DFT results

When SnSi₅C₆ [Pm, #6] is calculated with DFT (PBEsol), the directionally averaged hole effective mass (harmonic mean) is 0.553 mₑ, the isotropic shear modulus μ (Hill approximation) is 158.6 GPa and the VRH Young's modulus is 377.3 GPa.
When CSi₃ [R3m, #160] is calculated with PET-OMat-S (machine-learned potential), the lowest optical-branch frequency at the BZ center (negative for an imaginary mode) is 153.5 cm-1.